DFT results

At the DFT-HSE06 level, orthorhombic WBiSbO<sub>6</sub> (Pca2<sub>1</sub>) shows a computed electronic band gap of 2.72 eV.
At the Boltzmann equation in r²SCAN level, rhombohedral BiYO<sub>3</sub> (R3c) shows a relative coherence contribution to the lattice thermal conductivity at 300 K (BTE, r2SCAN) of 11.17 %, a highest-to-lowest directional ratio of lattice thermal conductivity κ<sub>l</sub> at 300 K obtained by solving the BTE with r2SCAN force constants of 1.02, a lowest principal lattice thermal conductivity at 300 K from the phonon Boltzmann equation with r2SCAN force constants of 3.36 W m⁻¹ K⁻¹, an average phonon broadening relative to mode frequency at 300 K from the BTE with the r2SCAN functional of 4.06 % and a r²SCAN-calculated mean κ<sub>ph</sub> at 300 K of 3.39 W m⁻¹ K⁻¹.
According to DFT-r2SCAN, monoclinic Mo<sub>2</sub>NbTa<sub>3</sub>C<sub>2</sub>N<sub>4</sub> (Pm) has a shear modulus of 184 GPa and a Young's modulus E of 462 GPa.
According to DFT-r2SCAN, tetragonal Ag<sub>2</sub>SrBaO<sub>4</sub>(001) surface (P4/mmm) has a surface energy γ of 0.84 J/m^2.
At the DFT-r2SCAN level, the (111) surface of ScCuGe (F-43m) shows a surface energy γ of 1.73 J/m^2.
At the DFT-r2SCAN level, monoclinic Mg<sub>2</sub>Eu<sub>2</sub>Sr<sub>3</sub>BaSi<sub>4</sub>O<sub>16</sub> (P2/c) (remark: the magnetic order is undecided) shows a largest site-resolved magnetic moment of 6.70 Bohr magnetons, a saturation magnetisation μ_0M_s of 0.45 T and an energy gain of the FM state over the most stable alternative spin configuration of 0.0 meV per magnetic atom.
According to r²SCAN+U, monoclinic Ti<sub>5</sub>K<sub>2</sub>O<sub>11</sub> (C2/m) has a shear modulus of 32 GPa and a Young's modulus E of 81 GPa.
According to DFT-r2SCAN, Er2CoB6 (P4/mbm) (remark: 4f moments left out) has a net magnetic moment μ of 0.07 μB/atom.
At the DFT-r2SCAN level, tetragonal Ag<sub>2</sub>BaGeS<sub>4</sub>(001) surface (I-42m) (remark: may be polar) shows a surface energy γ of 0.73 J/m^2.
According to DFT-r2SCAN, cubic TiSc<sub>3</sub>N<sub>4</sub> (Pm-3m) has a density ρ of 4.58 g/cm³, a formation energy with respect to competing phases of 22 meV/atom, an atomisation energy per atom of 6.59 eV atom⁻¹ and a total DOS at the Fermi energy of 0.16 per eV per atom.
At the strained cells' levels (r²SCAN, without spin-orbit coupling) level, CdZnSb4 (P212121) (temperature: 600, bands: hse06, carriers: electrons, doping: 19) shows a conduction-band deformation potential of 1.4 eV.
According to Boltzmann equation in PET-MAD, on a structure that the potential relaxed and DFT didn't, rhombohedral RhCuO<sub>2</sub> (R-3m) (temperature: 300) has an orientationally averaged κ<sub>ph</sub> at T = 300 K from the BTE with MLIP force constants of 45.91 W m⁻¹ K⁻¹, a largest principal value of the lattice thermal conductivity tensor at 300 K (machine learning interatomic potential, phonon BTE) of 47.41 W m⁻¹ K⁻¹, a lowest principal lattice thermal conductivity (LTC) at 300 K from a phonon BTE calculation with a machine learning potential (MLP) of 45.16 W m⁻¹ K⁻¹, a max/min LTC anisotropy at 300 K (MLIP-BTE) of 1.05, an average lattice thermal conductivity without isotope scattering at 300 K from the Boltzmann transport equation with a machine-learned interatomic potential of 46.83 W m⁻¹ K⁻¹ and a MLIP-BTE average phonon linewidth normalized by frequency at 300 K of 3.00 %.
According to DFT-r2SCAN, L12 SnMg<sub>3</sub> has a B<sub>0</sub> of 48 GPa.
According to DFT-r2SCAN, tetragonal BeCu<sub>2</sub>SiSe<sub>4</sub> (I-4) (temperature: 300) has a max. principal κ<sub>L</sub> (300 K, BTE, r2SCAN) of 6.85 W m⁻¹ K⁻¹, an average lattice thermal conductivity κ<sub>L</sub> at 300 K without isotope scattering (Boltzmann transport equation, r2SCAN) of 6.68 W m⁻¹ K⁻¹, a relative weight of four-phonon processes in the scattering of heat-conducting phonons at 300 K (r2SCAN Boltzmann transport) of 11.8 %, a thermal-conductivity-weighted median phonon mean free path at 300 K from r2SCAN BTE calculations of 140.2 nm, a BTE-calculated LTC along the a axis at 300 K using r2SCAN of 6.49 W m⁻¹ K⁻¹ and a b-axis κ<sub>l</sub> at T = 300 K obtained by solving the BTE with the r²SCAN functional of 6.49 W m⁻¹ K⁻¹.
At the a photodiode's simulation (drift-diffusion, with HSE06's gap and AMSET on r²SCAN's bands) level, tetragonal Zn<sub>2</sub>Cd<sub>2</sub>BaSe<sub>5</sub> (P-4m2) (wavelength: 355, thickness: 2000, diameter: 80, bias: 5, gap: HSE06, bands: semilocal) shows a photodiode 3 dB bandwidth of 6.63 GHz, a quantum efficiency η at λ = 355 nm of 100 %, an efficiency-bandwidth product of 6.63 GHz and a photodiode saturation current density of 495.6 A/cm².
According to DFT-r2SCAN, orthorhombic ordered Mg<sub>0.5</sub>Zn<sub>0.5</sub>F<sub>2</sub> (Cmmm) has a B<sub>0</sub> of 111 GPa.
According to r²SCAN+rVV10, tetragonal BiNdTe (P4/nmm) has a density ρ of 8.52 g/cm³, a formation energy with respect to competing phases of -77 meV/atom and a total DOS at the Fermi energy of 0.15 per eV per atom.
According to DFT-r2SCAN, GaAl4 (I4/mmm) has a B<sub>0</sub> of 85 GPa.
At the DFT-r2SCAN level, orthorhombic CeSrBaO<sub>4</sub> (Pmc2<sub>1</sub>) shows a density ρ of 5.82 g/cm³, a formation energy with respect to competing phases of 17 meV/atom and an atomisation energy per atom of 6.02 eV atom⁻¹.
At the Boltzmann equation in the hybrid HSE06 level, wurtzite BeTe (P63mc) (temperature: 300) shows a HSE06-BTE ⟨κ<sub>l</sub>⟩ at 300 K of 67.97 W m⁻¹ K⁻¹, a lattice thermal conductivity along the least conductive direction at 300 K (BTE, HSE06) of 65.28 W m⁻¹ K⁻¹, a max/min LTC anisotropy at 300 K (DFT-HSE06 + BTE) of 1.06, a mode-averaged relative phonon linewidth ⟨Γ/ω⟩ (HSE06 + BTE, 300 K) of 0.19 % and an off-diagonal share of the lattice thermal conductivity at 300 K in an HSE06 BTE calculation of 0.03 %.
At the r²SCAN+rVV10 level, hexagonal Lu<sub>2</sub>PSe (P6<sub>3</sub>/mmc) shows a density ρ of 8.88 g/cm³, a formation energy with respect to competing phases of -14 meV/atom, an atomisation energy per atom of 5.78 eV atom⁻¹ and a total DOS at the Fermi energy of 0.34 per eV per atom.
According to Boltzmann equation in r²SCAN+U, trigonal V<sub>2</sub>Si<sub>2</sub>O<sub>7</sub> (P-31m) (temperature: 300) has a mean relative phonon linewidth at 300 K (r2SCAN+U) of 0.7 % and a coherence fraction κ<sub>C</sub>/κ<sub>L</sub> at 300 K (r2SCAN+U, BTE) of 0.74 %.
At the DFT-r2SCAN level, tetragonal ReWV<sub>3</sub> (I4mm) shows a density ρ of 12.48 g/cm³, a formation energy with respect to competing phases of 16 meV/atom, an atomisation energy per atom of 6.16 eV atom⁻¹ and a total DOS at the Fermi energy of 0.54 per eV per atom.
At the DFT-r2SCAN level, tetragonal Ta<sub>2</sub>LaO<sub>6</sub> (P4/mmm) shows a net magnetic moment μ of 0.00 μB/atom.